Sn2ScBiSb2Te8, sheet by PBE (remark: doubtful: it includes the strain energy of another functional's geometry) → ΔEf -0.36 eV per atom
(100)-oriented orthorhombic HfMoSi surface (#62), 3.5 Å thick by PBE → work function Φ 3.39 eV
HfSnTe3S (Pm) by r2SCAN+D3(BJ) → V/N 30.6 Å^3/atom
(110)-oriented B2 ScAg surface, 9.7 Å thick by PW91 → work function Φ 3.14 eV